Simulation summary

r2SCAN+rVV10 predicts that ZnInSnCl5 [C2/c] has a theoretical minimum direct energy gap of 3.30 eV and a theoretical electronic band gap E_g with SOC included of 3.13 eV. hybrid DFT (HSE06) gives FrBr2 [I4/mmm, no. 139] a theoretical minimum direct energy gap of 2.64 eV, a theoretical electronic band gap E_g with SOC included of 2.55 eV and a theoretical E_g^dir (with SOC) of 2.55 eV. hybrid DFT (HSE06) predicts that KCaVBr6 [C2/c, no. 15] has a theoretical minimum direct energy gap of 2.81 eV. hybrid DFT (HSE06) gives Na2PmAcTe4 [P2/m, no. 10] (remark: 4f levels left out) a theoretical minimum direct energy gap of 2.02 eV, a theoretical electronic band gap E_g with SOC included of 1.73 eV and a theoretical E_g^dir (with SOC) of 1.75 eV.